{"formula": "the aqueous equilibrium [Ag(H2O)5]⁺ + C2H4NO2⁻ ⇌ [Ag(C2H4NO2)(H2O)3] + 2 H2O", "case": "ligand, in any protonation state: glycinate", "xc": "PBE0-D3(BJ)/SMD//B3LYP-D4 with no outer waters", "remark": "the same calculation in ωB97M-V/SMD missed its lab check; the method's mean absolute error on like measurements is 8.8 log units; a structure keeps a stray imaginary mode", "log10 of the association constant at 25 °C": 8.7}
{"formula": "[Ni(H2O)6]²⁺ + S2O3²⁻ = [Ni(S2O3)(H2O)5] + H2O (aqueous)", "case": "ligand, in any protonation state: thiosulfate", "xc": "PBE0-D3(BJ)/SMD//B3LYP-D4 with 12 explicit outer waters", "remark": "the same calculation in ωB97M-V/SMD missed its lab check; the method's mean absolute error on like measurements is 2.2 log units", "log10 of the association constant at 25 °C": 7.2}
{"formula": "ligand substitution in water (C3H5NO2S²⁻ + [Ru(H2O)6]³⁺ ⇌ [Ru(C3H5NO2S)(H2O)3]⁺ + 3 H2O)", "case": "ligand, in any protonation state: L-cysteinate", "xc": "ωB97M-V/C-PCM//B3LYP-D4 with no outer waters", "remark": "the same calculation in ωB97M-V/SMD missed its lab check", "log10 of the association constant at 25 °C": 72.5}
{"formula": "reaction [In(H2O)6]³⁺ + C5H10NO2S⁻ ⇌ [In(C5H10NO2S)(H2O)4]²⁺ + 2 H2O in aqueous solution", "case": "ligand, in any protonation state: L-methioninate", "xc": "r2SCAN-D4/SMD//B3LYP-D4 with no outer waters", "remark": "the same calculation in ωB97M-V/SMD missed its lab check; the method's mean absolute error on like measurements is 8.8 log units", "log10 of the association constant at 25 °C": 19.1}
{"formula": "reaction [Co(H2O)6]²⁺ + C6H4O2²⁻ ⇌ [Co(C6H4O2)(H2O)4] + 2 H2O in aqueous solution", "case": "ligand, in any protonation state: catecholate", "xc": "r2SCAN-D4/SMD//B3LYP-D4 with 12 explicit outer waters", "remark": "the same calculation in ωB97M-V/SMD missed its lab check; the method's mean absolute error on like measurements is 1.9 log units", "log10 of the association constant at 25 °C": 15.6}
{"formula": "[Ni(H2O)6]²⁺ + C3H4N2 ⇌ [Ni(C3H4N2)(H2O)5]²⁺ + H2O in water", "case": "ligand, in any protonation state: pyrazole", "xc": "PBE0-D3(BJ)/SMD//B3LYP-D4 with 12 explicit outer waters", "remark": "the same calculation in ωB97M-V/SMD missed its lab check; the method's mean absolute error on like measurements is 2.2 log units", "log10 of the association constant at 25 °C": 5.3}
{"formula": "displacement of H2O from [NiCl3(H2O)3]⁻ by Cl⁻ to form [NiCl4(H2O)2]²⁻ in water", "xc": "r2SCAN-D4/SMD//B3LYP-D4 with no outer waters", "remark": "the same calculation in ωB97M-V/SMD missed its lab check; the method's mean absolute error on like measurements is 8.8 log units; a species may have a lower form", "log10 of the association constant at 25 °C": -0.7}
{"formula": "[Au(NH3)2(H2O)2]^3+ + NH3 <=> [Au(NH3)3(H2O)]^3+ + H2O (aqueous)", "xc": "r2SCAN-D4/SMD//B3LYP-D4 with 12 explicit outer waters", "remark": "the same calculation in ωB97M-V/SMD missed its lab check; the method's mean absolute error on like measurements is 1.9 log units; a structure keeps a stray imaginary mode", "log10 of the association constant at 25 °C": 11.5}
{"formula": "[Hg(H2O)6]²⁺ + NH3 ⇌ [Hg(NH3)(H2O)5]²⁺ + H2O in water", "xc": "r2SCAN-D4/SMD//B3LYP-D4 with 12 explicit outer waters", "remark": "the same calculation in ωB97M-V/SMD missed its lab check; the method's mean absolute error on like measurements is 1.9 log units", "log10 of the association constant at 25 °C": 9.2}
{"formula": "[Fe(H2O)6]²⁺ + NH2OH ⇌ [Fe(NH2OH)(H2O)5]²⁺ + H2O in water", "case": "ligand, in any protonation state: hydroxylamine", "xc": "ωB97M-V/SMD//B3LYP-D4 with 12 explicit outer waters", "remark": "this method missed its lab check; the method's mean absolute error on like measurements is 1.8 log units", "log10 of the association constant at 25 °C": 4.9, "standard Gibbs energy of reaction (Δ_rG°) at 25 °C [kJ/mol]": -27.9}
{"formula": "complexation equilibrium [GaF(H2O)5]²⁺ + F⁻ ⇌ [GaF2(H2O)4]⁺ + H2O in water", "xc": "ωB97M-V/C-PCM//B3LYP-D4 with no outer waters", "remark": "the same calculation in ωB97M-V/SMD missed its lab check", "log10 of the association constant at 25 °C": 28.4}
{"formula": "solution-phase equilibrium H3SiO4⁻ + [Ca(H2O)8]²⁺ ⇌ [Ca(H3SiO4)(H2O)6]⁺ + 2 H2O (solvent: water)", "case": "ligand, in any protonation state: silicate", "xc": "PBE0-D3(BJ)/SMD//B3LYP-D4 with 12 explicit outer waters", "remark": "the same calculation in ωB97M-V/SMD missed its lab check; the method's mean absolute error on like measurements is 2.2 log units", "log10 of the association constant at 25 °C": 3.3}
{"formula": "complexation equilibrium [AuBr(H2O)3]²⁺ + Br⁻ ⇌ [AuBr2(H2O)2]⁺ + H2O in water", "xc": "DLPNO-CCSD(T)/CBS//B3LYP-D4 plus ωB97M-V/SMD solvation with no outer waters", "remark": "the same calculation in ωB97M-V/SMD missed its lab check; the method's mean absolute error on like measurements is 9.5 log units", "log10 of the association constant at 25 °C": 28.6}
{"formula": "aqueous-phase ligand exchange [Zn(H2O)6]²⁺ + H2NSO3⁻ → [Zn(H2NSO3)(H2O)5]⁺ + H2O", "case": "ligand, in any protonation state: sulfamate", "xc": "DLPNO-CCSD(T)/CBS//B3LYP-D4 plus ωB97M-V/SMD solvation with no outer waters", "remark": "the same calculation in ωB97M-V/SMD missed its lab check; the method's mean absolute error on like measurements is 9.5 log units", "log10 of the association constant at 25 °C": 1.9}
{"formula": "Cl⁻ binding to [Cr(H2O)6]³⁺ in water to give [CrCl(H2O)5]²⁺ and H2O", "xc": "LC-ωPBE-D3(BJ)/SMD//B3LYP-D4 with no outer waters", "remark": "the same calculation in ωB97M-V/SMD missed its lab check; the method's mean absolute error on like measurements is 8.8 log units", "log10 of the association constant at 25 °C": 12.2}
{"formula": "the aqueous equilibrium [Fe(C2O4)2(H2O)2]⁻ + C2O4²⁻ ⇌ [Fe(C2O4)3]³⁻ + 2 H2O", "case": "ligand, in any protonation state: oxalate", "xc": "PBE0-D3(BJ)/SMD//B3LYP-D4 with no outer waters", "remark": "the same calculation in ωB97M-V/SMD missed its lab check; the method's mean absolute error on like measurements is 8.8 log units", "log10 of the association constant at 25 °C": 14.5}